Calculated properties

According to hybrid DFT (HSE06), a Be–Ti defect pair (Be_Ga–Ti_Ga) in beta-Ga2O3 in #12 (charge +1, spin 1/2, on the Ga site with 4 O at a mean 1.84 Å and the Ga site with 6 O at a mean 2.00 Å, about Cs symmetry, nucleus: O with 1 Be at 1.59 Å and 2 Ga at 1.83 to 1.94 Å, 2.68 Å from the atom with the most spin, mean of 2 alike) has a principal ¹⁷O hyperfine value (smallest in size) of 1.18 MHz, a principal ¹⁷O hyperfine value (middle in size) of 1.36 MHz, a principal ¹⁷O hyperfine value (largest in size) of -12.0 MHz and a core-polarization part of the isotropic ¹⁷O hyperfine coupling of 3.48 MHz.
At the hybrid DFT (HSE06) level, Co on the Zr site in baddeleyite (ZrO2) (charge +2, spin 5/2, about C1 symmetry, nucleus: O with 3 Zr at 2.15 to 2.23 Å, 2.93 Å from the atom with the most spin) (remark: a lower, rearranged state exists; the ground state is unsure) shows a principal ¹⁷O hyperfine value (smallest in size) of 14.4 MHz, a principal ¹⁷O hyperfine value (middle in size) of 14.7 MHz, a principal ¹⁷O hyperfine value (largest in size) of -58.9 MHz and a core-polarization part of the isotropic ¹⁷O hyperfine coupling of 20.8 MHz.